{"compound": "In2Al2PAs3", "space_group": "Cm", "method": "LDA", "formation energy [eV/atom]": -0.4}